DFT results

Formula  Symmetry  System  Functional  Remark  Result
reaction PbOCl2(g) → PbCl2(g) + O(g)  -  -  PBE0-D3(BJ)//ωB97X-D3(BJ)  not checked against measurements  dissociation energy at 0 K 0.83 eV
gaseous Rh(allyl)⁺  -  doublet, cation of: (allyl)rhodium  ωB97X-D3(BJ)  -  min. Rh-C distance (centre to ligand) 2.098 Å; longest center-to-ligand Rh–C distance 2.109 Å
non-crystalline In-Zn oxide of metal composition In:Zn = 2:1  -  O atom (bonded to 3 In and 1 Zn; 3.61 Å from the defect) at interstitial H (charge -1; as H on metal; nearest metals Zn at 1.6 Å, In at 2.1 Å, In at 3.1 Å, In at 3.6 Å and Zn at 3.6 Å)  r²SCAN  not checked against measurements; a learned potential made the glass; usually not the lowest form at this charge; without the cell's charged background, about 0.2 eV higher per unit of positive charge; with the core hole its sign may differ  O 1s binding energy shift in the initial-state approximation, relative to the O mean in the pristine film 0.33 eV; initial-state O 1s core-level shift (CLS) from the same atom's binding energy in the pristine structure 0.09 eV
fifth transition state in the aqueous cleavage of the Y-O bond of Y(OH)2(H2O)-OY(OH)2(H2O) (a cluster model of Y2O3) by H3PO4  -  3 further explicit waters, etchant at 1 mol/L, a path on which the metal first binds the new group; at this point: Y-O breaks  B3LYP-D4/C-PCM  -  interatomic distance r(Y-O) for the bond to the departing group 3.168 Å; abs(ν_imag) 84 cm⁻¹
clean Rh(111)  -  surface Rh atom (bonded to 9 Rh, and to P of the adsorbate; 0.1 Å above the adsorbate-free surface's top heavy atom) beside reacted PH3 (split into HP (on Rh) and 2 × H (on Rh)), coverage 1.01 per nm²  RPBE ΔSCF on r2SCAN+rVV10 geometries  its lab check passed, but had no case like this; other products may be lower  Rh 3d5/2 binding energy (referenced to the Fermi level, calibrated to one measured line) 307.10 eV; Rh 3d5/2 binding energy shift relative to the substrate peak -0.12 eV
parallel bilayer of GaSe-type AlS on H-MoTe2 with its upper layer shifted 1/6 of the cell's long diagonal from AbA AbbA stacking  -  sites lettered from the bottom, anions in capitals, strained to a common lattice, AbA BccB is at 1/3  r2SCAN+rVV10  not checked against measurements  energy relative to AbA BccB stacking 40.76 meV per unit cell; interlayer distance between facing atomic planes 3.788 Å; electrostatic potential jump from the vacuum below to the vacuum above 55.1 mV
non-crystalline InGaZnO4  -  Zn atom (neighbours O at 1.90, 1.97 and 2.03 Å; H at 1.71 Å; nearest metal Ga at 2.93 Å; 1.71 Å from the defect) at an O vacancy holding two H (charge 0; as two H on metals; the missing O was bonded to 2 In, 1 Ga and 1 Zn; nearest metals In at 2.1 Å, Zn at 2.2 Å, Ga at 2.3 Å, In at 2.6 Å and Zn at 3.0 Å)  r2SCAN ΔSCF  not checked against measurements; a learned potential made the glass  EB(Zn 2p) − ⟨EB(Zn 2p, defect-free film)⟩ 0.24 eV
clean Ru(0001)  -  reaction Ru(tmm)(CO)3 → C7H5O3Ru* + H* (by C-H scission; Ru(tmm)(CO)3 = tricarbonyl(trimethylenemethane)ruthenium) at a full inhibitor layer of pentanenitrile (bound by BuCN → C5H8N* + ½ H2; 2.5 per nm²), less one molecule per cell,, 1.57 nm² cell  rev-vdW-DF2//r2SCAN+rVV10  not checked against measurements  ETS − E(separated reactants) -2.36 eV; ΔE‡ (from the adsorbed state) 0.46 eV; increase in TS energy caused by the inhibitor, relative to the uninhibited surface, each at its best site 0.67 eV; E(adsorbed products) − E(separated reactants) -2.77 eV
rutile MgF2  P42/mnm  interstitial Cl  DD-RSH-CAM  a lower state may be missing; the host's gap may be too wide; this method missed its lab check  transition level (-/+) above Ev 6.56 eV; transition level (-/+) below Ec 7.65 eV
orthorhombic Pca2_1 Hf0.5Zr0.5O2 with Al and Gd on 6.25% and 6.25% of the cation sites and compensating V_O on 3.12% of the O sites  -  stress-free, one quasi-random Hf14Zr14Al2Gd2O62 cell, single domain, axis 1 the long one and 3 along the polarization as counted from fluorite  r²SCAN  not checked against measurements  piezoelectric tensor component e31 -0.05 C/m²; piezoelectric tensor component e32 -1.61 C/m²; piezoelectric tensor component e15 -0.19 C/m²; piezoelectric tensor component e24 1.33 C/m²
HZO  No. 65  Mg_Zr  r²SCAN  this charge state isn't settled  Bader charge of the Mg atom in charge state +1 1.77 e; Bader charge of the Mg atom in charge state -2 1.77 e
beta-silicon nitride  No. 176  nearest-neighbor O_i–O_N pair, charge 0, spin 1/2, on the N site with 3 Si at a mean 1.73 Å, about Cs symmetry, nucleus: Si with 1 O at 1.64 Å and 3 N at 1.71 to 1.73 Å, part of the defect, 1.64 Å from the atom with the most spin  HSE  the isotropic part lacks core polarization  ²⁹Si a_iso 20.1 MHz; b(²⁹Si) (A∥ = a + 2b) -0.67 MHz
amorphous SiO2 with 4.1 OH per nm²  -  N atom (in C3H10N, which has no bond to the surface; bonded to H and 3 C; donating an H bond to O) of reacted NMe3 (turned into C3H10N (with H from the slab, with no bond to the surface)), coverage 0.69 per nm²  r2SCAN ΔSCF on r2SCAN+rVV10 geometries  its lab check passed, but had no case like this; one small patch, and a learned potential made the glass; the surface is metastable, as it has a lower form; other products may be lower  N 1s core-electron binding energy (CEBE) from the adsorbate-free substrate's vacuum level on a scale anchored to one measured line 407.42 eV
4H-silicon carbide  -  nearest-neighbor Va_Si–O_C pair, in its lowest form at each charge  HSE  not checked against measurements  Fermi level above EV at which the stable charge state changes between 0 and -1, for a hydrostatic volume change of -1.5% 2.012 eV; Fermi level above EV at which the stable charge state changes between 0 and -1, for a hydrostatic volume change of +1.5% 1.981 eV; defect level E(0/-1) − Ev, (001) biaxial strain of -2% 1.879 eV; defect level E(0/-1) − Ev, (001) biaxial strain of +2% 1.904 eV; (0/-1) charge transition level above the VBM at -1% strain under uniaxial stress along [100], most favorable defect orientation 1.924 eV; (0/-1) charge transition level above the VBM at +1% strain under uniaxial stress along [100], most favorable defect orientation 1.959 eV
freestanding (101)-oriented tetragonal HfO2 (P42/nmc) thin film with a thickness of 5 cation layers  -  indexed on a 3.6 × 3.6 × 5.2 Å cell, with 1 HF taken up on each face per 45 Å² cell  PBEsol on r2SCAN+rVV10 geometries  not checked against measurements  surface energy (mean of both faces, relative to the crystal and free HF at 0 K) 0.43 J m-2; ΔE vs. bulk m-phase (P21/c) and free HF at 0 K 254.8 meV per cation; bulk energy of the parent phase with respect to monoclinic P21/c bulk 134.8 meV per cation; average adsorption energy E_ads per HF molecule, referenced to the clean slab (negative if favourable) -2.265 eV
Ta-doped 2H-WSe2 (P63/mmc) with 4.17% of W sites substituted (6.7×10²⁰ cm⁻³)  -  bulk layered crystal, periodic array of neutral dopants, at the undoped r2SCAN+rVV10 lattice, no spin-orbit coupling  TASK on r2SCAN+rVV10 geometries  the same calculation in HSE06 missed its lab check  m_opt,c of the pristine host under rigid-band hole doping to the same carrier concentration 1.18 m_e; optical (conductivity) effective mass of holes normal to the c axis (undoped host, RBA, same carrier density) 0.708 m_e
beta-Ga2O3  C2/m  Cu on Ga's site, charge -1, spin 1/2, on the Ga site with 6 O at a mean 2.00 Å, about C1 symmetry, nucleus: Cu with 6 O at 1.95 to 2.25 Å, part of the defect and with the most spin  HSE  transition-metal guests' couplings missed their lab check; much of the isotropic part may be the PAW potential's error; the orbital term is left out, and may be large  principal value of A(⁶³Cu) closest to zero 380 MHz; intermediate-magnitude principal value of the ⁶³Cu hyperfine tensor -398 MHz; principal value of A(⁶³Cu) with the largest magnitude -649 MHz; ⁶³Cu Fermi contact term due to core polarisation -248 MHz
gas-phase reaction Al(Me-amd)(CH3)2 → Al(CH3NC(CH3)NCH2)(CH3)2 + H  -  Me-amd: N,N'-dimethylacetamidinate  a collision-limit estimate on r2SCAN-D4//PBE0-D3(BJ) with Lindemann falloff  not checked against measurements  log10 of an upper bound on the rate constant in s⁻¹ at 300 °C, in 100 Pa of N2 -14.6
decomposition of chemisorbed or physisorbed CoH(PF3)2 to surface-bound Co(PF3)2 and H on Co/Si-terminated CoSi(100)  -  -  rev-vdW-DF2  this method puts whole depositions too far uphill; a bond is so stretched that an adsorbate may be little more than its pieces  reaction energy E_rxn, non-interacting separate adsorbates 0.19 eV
gaseous MoSF2  -  name: difluorosulfidomolybdenum  ωB97M-V//ωB97X-D3(BJ)  -  multiplicity of the electronic ground state 3
shorted PbTiO3-based FeCAP (P4mm phase, (001) orientation) with Pt(001) electrodes  -  17 cation planes thick, ending in PbO, fcc Pt strained to fit the film, abrupt single-domain model, with La in place of all the outermost cations at its top interface  RPBE on r2SCAN+rVV10 geometries  not checked against measurements  energy of the up-polarized state relative to the down-polarized state 1.58 J m-2
gaseous ScI⁻  -  doublet, anion of: scandium monoiodide  ωB97X-D3(BJ)  -  zero-point vibrational energy 0.012 eV; harmonic frequency ωe 198 cm⁻¹
bond-breaking step MoBr4* → MoBr3* + Br* on iodine-precovered molybdenum (110), 5.3 I nm⁻²  -  1.12 nm² cell  harmonic transition-state theory on rev-vdW-DF2  this method missed its lab check on clean surfaces' barriers; the barrier may be too high, as the path starts above the reactants' lowest state; the layer rearranges into a higher form than its reference, and a lower one may exist; the barrier may be too low, as DFT didn't follow the whole path  log10 of the reactive uptake coefficient at 300 °C, excluding site blocking by the layer 0.0
CH2NH* → CH2N* + H* on the Ni/Si-terminated NiSi(010) surface (lattice parameters b < a < c)  -  -  harmonic transition-state theory on optB88-vdW//rev-vdW-DF2  the same calculation in rev-vdW-DF2 missed its lab check on barriers  log10 kf(200 °C) in s⁻¹ -3.0; log10 kf(300 °C) in s⁻¹ -0.1; log10 kf(400 °C) in s⁻¹ 1.9; log10 of the reverse rate constant in s⁻¹ at 300 °C, per site at unit coverages 2.7; log10 of the reaction probability per gas-surface collision at 300 °C 0.0
isolated neutral Ti–Zr diatomic system  -  lowest electronic state found, head-on collision, by centre-of-mass energy  scalar-relativistic CCSD(T)  not checked against measurements  turning-point distance for a collision energy of 10 eV 1.473 Å; turning-point distance for a collision energy of 30 eV 1.281 Å; turning-point distance for a collision energy of 100 eV 1.034 Å; turning-point distance for a collision energy of 300 eV 0.806 Å; turning-point distance for a collision energy of 1000 eV 0.573 Å; turning-point distance for a collision energy of 3000 eV 0.3939 Å
second intermediate in the aqueous cleavage of the Si-N bond of SiF3-N(SiH3)2 (a cluster model of silicon nitride) by water (helped by ethylenediamine)  -  3 further explicit waters, etchant at 1 mol/L, associative path; at this point: adduct  B3LYP-D4/C-PCM  -  interatomic distance r(Si-N) for the bond to the departing group 1.745 Å; interatomic distance between Si and O in the new bond 1.654 Å; ∠(new bond, bond to LG) 124 °
BN  F-43m  Zn on B's site, charge +1, 2 unpaired electrons  GGA-PBEsol  rough, as its spin state depends on the k-points  shortest Zn–N interatomic distance 1.78 Å; radial force constant of the shortest Zn–N pair 20.8 eV/Å²; zinc–nitrogen separation for the 2nd through 4th closest neighboring nitrogen atoms 1.82 Å; radial force constant kr between Zn and each of the 2nd to 4th closest neighbouring N atoms 15.3 eV/Å²
excess Ga atom dissolved in fluorosilicate glass (SiOF) at 7% F  -  charge +1, mean over cells  r2SCAN+rVV10 on r2SCAN geometries  not checked against measurements; the glass is a bond-switching model; a lower path may be missing  ΔE‡ for 10 Å migration from the lowest-energy site 0.79 eV
amorphous In-Ga-Zn-O (In:Ga:Zn = 1:3:6)  -  In atom (neighbours O at 2.15, 2.18, 2.18, 2.18, 2.27 and 2.42 Å; nearest metal Zn at 3.14 Å; 2.69 Å from the defect) at interstitial H (charge +1; as a hydroxyl; nearest metals Zn at 2.5 Å, Zn at 2.7 Å, In at 2.7 Å, Zn at 2.7 Å and Ga at 2.8 Å)  r²SCAN  such values missed their lab check, which had only other elements; a learned potential made the glass; includes a lasting rearrangement of the glass  indium-115 quadrupolar coupling C_Q 213 MHz; EFG asymmetry parameter η 0.65
gaseous Mo(EtCp)2H⁺  -  triplet, cation of: bis(ethylcyclopentadienyl)hydridomolybdenum  ωB97X-D3(BJ)  a ground state's spin is unsure  zero-point vibrational energy 7.969 eV
gas-phase reaction SiH2Cl2 + NH3 → SiHCl2(NH2) + H2  -  -  PBE0-D3(BJ)  -  imaginary frequency of the transition state (absolute value) 1474 cm⁻¹; dTS(N-H), breaking bond 1.245 Å; dTS(Si-H), breaking bond 1.778 Å; rTS(H-H, forming) 1.102 Å; forming Si-N bond length in the transition state 1.839 Å
aqueous B-O scission with the HF/H3O⁺ pair as the etchant (B(OH)2-OB(OH)2 cluster for B2O3)  -  3 further explicit waters, etchant at 1 mol/L, its parts already together, associative path  ωB97M-V/SMD//B3LYP-D4  this method missed its lab check  complexation free energy at 25 °C (reactant complex minus separated reactants) 31.4 kJ mol⁻¹; first transition-state Gibbs energy referenced to infinitely separated reactants (boron–fluorine bond formation and 3 hydrogen transfers, 25 °C) 50.2 kJ mol⁻¹; Gibbs free energy of the first intermediate (adduct) relative to the separated reactants at 25 °C 11.5 kJ mol⁻¹; Gibbs free energy change from the separated reactants to the second intermediate, an adduct, at 25 °C 21.9 kJ mol⁻¹; relative Gibbs energy of TS3 (B-O scission, 25 °C, separated reactants = 0) 28.7 kJ mol⁻¹; ΔG of the product complex vs. separated reactants (25 °C) 9.7 kJ mol⁻¹